Calculated properties

compound & symmetry & functional & average distance from the Au site to its 12 nearest neighbors [Å] \\
\hline
monoclinic intermetallic Au$_{2}$CuSn & P2$_{1}$/m, monoclinic & PBEsol & 2.931 \\
monoclinic intermetallic Ni$_{3}$Au$_{3}$Sn$_{2}$ & Pm, monoclinic & PBEsol & 2.869 \\
monoclinic intermetallic Fe$_{2}$AuNi & P2/m, monoclinic & PBE & 2.663 \\